- Sc(Me-amd) adsorbed on Sc/Si-terminated ScSi(010) (axes c < a < b), Me-amd: N,N'-dimethylacetamidinate: rev-vdW-DF2 (remark: the program warned about an electronic state) shortest bond from adsorbate Sc to surface Si 2.65 Å, shortest bond from adsorbate Sc to surface Sc 3.29 Å, shortest bond from adsorbate N to surface Sc 2.13 Å, Sc-N bond length within the adsorbate 2.24 Å, longest C-N bond length within the adsorbate 1.47 Å, Sc-C bond length within the adsorbate 2.18 Å
- a single Ru adatom on Cu(100) with Mo in a quarter of its top layer: transition-state theory on PBEsol (remark: not checked against measurements; the added element's arrangement is assumed; the prefactor is assumed, and may be tenfold off) rate per path of exchange with a surface atom (25 °C) 0.076 s⁻¹, rate per path of exchange with a surface atom (100 °C) 50 s⁻¹, rate per path of exchange with a surface atom (250 °C) 82000 s⁻¹, rate per path of exchange with a surface atom (400 °C) 5e+06 s⁻¹
- (100)-cut slab of B1-MgO (Fm-3m) with 8 cationic layers and vacuum on both sides, uncovered surfaces: r2SCAN+rVV10 (remark: not checked against measurements; the k-mesh can miss a band edge) electron affinity (from the bulk band edge, mean of both faces) -0.28 eV
- clean (-111)-oriented monoclinic ZrO$_2$ surface, N atom (in H6NSi2; bonded to 2 Si, and to Zr of the surface) of reacted trisilylamine (split into SiH3 (on O) and H6NSi2 (on Zr)), surface coverage 0.75 nm⁻²: r2SCAN ΔSCF on r2SCAN+rVV10 geometries (remark: its lab check passed, but had no case like this; other products may be lower) core-level N 1s binding energy (from the vacuum level of the adsorbate-free surface, calibrated to one measured line) 401.69 eV
- gas-phase reaction Hf(OMe)3(OiPr) → HfH(OMe)3 + Me2CO: CCSD(T)//PBE0-D3(BJ) (remark: not checked against measurements) reaction enthalpy at 298 K 221.4 kJ/mol
- the gas-phase reaction Al(CH3CH(CH2)CH3)2(dmap) → Al(CH3CH(CH2)CH3)(dmap) + CH3CH(CH2)CH3, dmap: 1-dimethylamino-2-propoxide: r2SCAN-D4//PBE0-D3(BJ) (remark: not checked against measurements) reaction enthalpy at 298 K 314.8 kJ/mol
- monoclinic ZnGaInO$_4$ (P2/m), Ga-site vanadium, Ga and Zn ordered in rows, charge +1, spin 1/2, about Cs symmetry, nucleus: V with 5 O at 1.71 to 2.12 Å, part of the defect and with the most spin: DD-PBE0 on HSE06 geometries (remark: not checked against measurements) quadrupole coupling eQVzz/h of ⁵¹V -8.30 MHz
- Si–N bond cleavage by H$_3$PO$_4$ together with H$_3$O⁺ in the silicon nitride cluster model SiF$_3$-N(SiH$_3$)$_2$ in aqueous solution, associative mechanism, 3 additional explicit waters, preformed etchant complex at 1 mol/L: PBE0-D3(BJ)/SMD//B3LYP-D4 (remark: this method missed its lab check; ωB97M-V's Si-N barriers are far below those from measured etch rates) Gibbs energy barrier at 25 °C (largest rise from the reactants or any minimum reached first) 36.4 kJ/mol, log10 of the Eyring rate per bond in s⁻¹ (25 °C, 1 mol/L of preassociated etchant) 6.4
- cubic Mo (Im-3m), [110] compression with full transverse and shear relaxation: r2SCAN transverse strain (along [001], at 0.8% compressive strain) 0.1 %, transverse strain (along [001], at 2% compressive strain) 0.4 %, transverse strain (along [001], at 4% compressive strain) 0.9 %, transverse strain (along [001], at 6% compressive strain) 1.6 %, transverse strain (along [001], at 8% compressive strain) 2.4 %, transverse strain (along [001], at 10% compressive strain) 3.7 %
- SiF$_4$ over Ru(0001) partly covered by a (2×2) O adlayer of one-quarter monolayer in hcp threefold hollows, molecular adsorption, coverage 0.99 nm⁻²: r2SCAN+rVV10 (remark: not checked against measurements) adsorption energy (negative if bound) -0.46 eV
- gaseous MoCl(NCMe)2⁺, cation of: bis(acetonitrile)chloromolybdenum: ωB97M-V//ωB97X-D3(BJ) ground-state spin multiplicity 5
- the reaction CH3* → CH2* + H* on Co/Si-terminated CoSi(100): RPBE//rev-vdW-DF2 (remark: not checked against measurements) reaction energy (each species adsorbed separately) 0.51 eV
- diamond cubic Si (Fd-3m), vacancy-O pair (Vac$_{\mathrm{Si}}$–O$_{\mathrm{i}}$), charge +1, spin 1/2, about C2v symmetry, nucleus: Si with 4 Si at 2.35 Å, 3.86 Å from the atom with the most spin, mean of 2 alike: DD-PBE0 on HSE06 geometries (remark: the isotropic part lacks core polarization) isotropic ²⁹Si hyperfine coupling a -7.73 MHz, axial ²⁹Si hyperfine coupling b (A∥ = a + 2b) 0.63 MHz
- zinc-blende-type AlN alloyed with Zn and W at cation fractions of 6.25% and 2.08%, respectively, no applied stress, one SQS realization with cell contents Al$_{44}$Zn$_3$WN$_{48}$: HSE06 on r2SCAN+rVV10 geometries (remark: this method missed its lab check) computed band gap (counting any defect levels) 3.05 eV
- clean (10-10) surface of GaN, recoil ejection of N from the surface, kick 25° from the outward normal at a random open azimuth to the N atom, which has 3 N-Ga bonds to the surface and is outermost, 0.99 nm² cell at 0 K: PBEsol on r2SCAN geometries (remark: not checked against measurements) frozen-atom removal energy (to take neutral N far away with every atom frozen) 7.40 eV
- the reaction ScBr3* + AlH2* → AlH2Br* + ScBr2* on Al/Sc-terminated Al3Sc(111): optB88-vdW//rev-vdW-DF2 (remark: this method puts whole depositions too far uphill) reaction energy (each species adsorbed separately) 1.11 eV